SrIrCoO<sub>6</sub> (P312) was studied in PBEsol+DMFT, where its long-time d-shell moment in the paramagnet (maximum over sites) equals 0.044 μ_B, its maximum equal-time d-shell moment equals 1.274 μ_B and its mass enhancement m*/m equals 1.023.